Simulation summary

cubic W in No. 229, under uniaxial strain perpendicular to (110), in-plane lattice parameters fixed / r2SCAN / length of the most stretched W–W bond at 0% tensile strain: 2.743 angstrom / length of the most stretched W–W bond at 1.2% tensile strain: 2.765 angstrom / length of the most stretched W–W bond at 3% tensile strain: 2.798 angstrom / length of the most stretched W–W bond at 6% tensile strain: 2.853 angstrom / length of the most stretched W–W bond at 9% tensile strain: 2.910 angstrom / length of the most stretched W–W bond at 12% tensile strain: 2.966 angstrom